Q: What does HSE06@PBE give for Pb3HfSn2O9 (P4/mmm) (at 10 GPa)?
A: The calculated VBM–CBM gap is 3.81 eV.